Calculations on strontium thioaluminate (space group I422) with r²SCAN yield a mean electron effective mass of 0.59 electron masses.

Calculations on Pb2ZnMoO6 (space group I4/m) with r²SCAN yield a mean electron effective mass of 1.36 electron masses.

Calculations on Zn3Hg2STe4 (space group R3m) with HISS yield a mean electron effective mass of 0.12 electron masses.

Calculations on monochlorosilane (space group Cmc2_1) with HSE06+D3 yield a mean electron effective mass of 0.70 electron masses.